HSE06 run on Tl₂CsI₂Cl (I4/mmm) finished: calculated smallest valence-to-conduction band separation at the same k-point = 3.26 eV
r²SCAN run on Tl₄HgSmLi₄ (P4/m) (remark: 4f moments left out) finished: net magnetic moment μ = 0.00 μ_B/atom